{"formula": "Ga2GeTe", "sg": "I-42d", "case": "at 600 K", "xc": "r2SCAN+rVV10", "frequency below which phonons contribute 50% of κL [1/cm]": 43, "frequency below which phonons contribute 90% of κL [1/cm]": 93}
{"formula": "SnHgCuAgTe4", "sg": "I-4, no. 82", "case": "300 K", "xc": "r2SCAN+rVV10", "frequency below which phonons contribute 50% of κL [1/cm]": 16, "frequency below which phonons contribute 90% of κL [1/cm]": 59}
{"formula": "ZnCu2O4", "sg": "R3m, no. 160", "case": "600 K", "xc": "r²SCAN", "frequency below which phonons contribute 50% of κL [1/cm]": 65, "frequency below which phonons contribute 90% of κL [1/cm]": 186}
{"formula": "Ba2PdAs2O8", "sg": "C2/m, no. 12", "case": "600 K", "xc": "r²SCAN", "frequency below which phonons contribute 50% of κL [1/cm]": 42, "frequency below which phonons contribute 90% of κL [1/cm]": 267}
{"formula": "delta-GeS2", "sg": "I41/acd", "case": "at 300 K", "xc": "r2SCAN+rVV10", "frequency below which phonons contribute 50% of κL [1/cm]": 33, "frequency below which phonons contribute 90% of κL [1/cm]": 84}
{"formula": "GaIr2Nb2Sb", "sg": "I-42d, no. 122", "case": "600 K", "xc": "r²SCAN", "frequency below which phonons contribute 50% of κL [1/cm]": 66, "frequency below which phonons contribute 90% of κL [1/cm]": 143}
{"formula": "CrFeZnO4", "sg": "Imma, no. 74", "case": "300 K", "xc": "r2SCAN+U", "frequency below which phonons contribute 50% of κL [1/cm]": 66, "frequency below which phonons contribute 90% of κL [1/cm]": 190}
{"formula": "RuSrTeO6", "sg": "P312, no. 149", "case": "600 K", "xc": "r²SCAN", "frequency below which phonons contribute 50% of κL [1/cm]": 67, "frequency below which phonons contribute 90% of κL [1/cm]": 172}